r2SCAN predicts that Cu1 Fe2 Pt2 [C2/m] has a μ_0M of 1.20 T and a spin polarisation P(E_F) of -39 %. r2SCAN+rVV10 gives yttrium monocarbide (YC) [C2/m] a μ_0M of 0.069 T and a spin polarisation P(E_F) of 8 %. r2SCAN gives Fe1 Pd12 Pt3 [P4/mmm] a μ_0M of 0.42 T and a spin polarisation P(E_F) of -42 %. r2SCAN+rVV10 gives C4H14Cl4CuN2 [P21/c] a μ_0M of 0.047 T. r2SCAN predicts that Cu1 In4 Mn1 S8 [R3m] has a μ_0M of 0.16 T and a spin polarisation P(E_F) of 100 %. r2SCAN gives Fe6 N1 Rh3 [R-3m] a μ_0M of 1.92 T and a spin polarisation P(E_F) of -43 %. r2SCAN gives Ag4 Cu1 F7 [C2/m] a μ_0M of 0.15 T and a spin polarisation P(E_F) of -80 %. r2SCAN gives Co1 Mn3 Sc2 [C2/m] a μ_0M of 0.30 T and a spin polarisation P(E_F) of -4 %. r2SCAN predicts that Fe2P3S [Pm] has a μ_0M of 0.052 T and a spin polarisation P(E_F) of -7 %. r2SCAN+U gives MnSnSbO6 [C2/c] a μ_0M of 0.45 T. r2SCAN predicts that Co4 Sc1 Sn6 [I-42m] has a μ_0M of 0.082 T and a spin polarisation P(E_F) of 6 %. r2SCAN+U predicts that Co1 Fe1 Mg30 O32 [P4/mmm] has a μ_0M of 0.020 T. r2SCAN+rVV10 predicts that Ba2MnSbSe5 [Cmc21] has a μ_0M of 0.18 T and a spin polarisation P(E_F) of 95 %. r2SCAN+U+rVV10 predicts that Ca1 Cl6 Rb1 Ti1 [C2/c] has a μ_0M of 0.042 T. r2SCAN predicts that Fe8 Zn1 [I4/mmm] has a μ_0M of 2.29 T and a spin polarisation P(E_F) of -50 %. r2SCAN+U predicts that Ba10 F2 Mg1 Mn6 O24 [P1] has a μ_0M of 0.22 T. r2SCAN+rVV10 gives Na2 Pu2 S6 U1 [C2/m] a μ_0M of 0.50 T. r2SCAN predicts that Be1 Eu1 Gd2 O5 [P21/c] has a μ_0M of 0.75 T. r2SCAN gives Cu1 Ge5 O14 Pb3 [C2/c] a μ_0M of 0.037 T. r2SCAN predicts that Fe7 Ni1 [I4/mmm] has a μ_0M of 2.48 T and a spin polarisation P(E_F) of -32 %. r2SCAN gives Co2 Cr1 Mn5 [I4/mmm] a μ_0M of 1.05 T and a spin polarisation P(E_F) of 5 %. r2SCAN predicts that YTiGe [P4/nmm] has a μ_0M of 0.087 T and a spin polarisation P(E_F) of -35 %. r2SCAN+U gives Cu2 Mn3 O8 [C2] a μ_0M of 0.62 T. r2SCAN gives Cr5 V1 W4 [P4/mmm] a μ_0M of 0.090 T and a spin polarisation P(E_F) of -25 %. r2SCAN gives La2Ni9Si [Cmmm] a μ_0M of 0.10 T and a spin polarisation P(E_F) of -49 %. r2SCAN+rVV10 predicts that Cr1 Se1 Te1 [P21/m] has a μ_0M of 0.42 T and a spin polarisation P(E_F) of 32 %. r2SCAN predicts that In3 Sc1 Zr2 [Cmmm] has a μ_0M of 0.087 T and a spin polarisation P(E_F) of 8 %. r2SCAN predicts that Eu1 Gd1 H6 Na1 [P3] has a μ_0M of 1.48 T. r2SCAN+rVV10 gives Am1 Cs1 Cu1 S3 [Cmcm] a μ_0M of 0.37 T and a spin polarisation P(E_F) of 100 %. r2SCAN gives TiFe4Al8 [I4/mmm] a μ_0M of 0.38 T and a spin polarisation P(E_F) of -26 %. r2SCAN+rVV10 predicts that (NH4)2CuBr4·2H2O [P42/mnm] has a μ_0M of 0.046 T. r2SCAN+U gives Ac1 Hf1 O6 U1 [P-31c] a μ_0M of 0.080 T.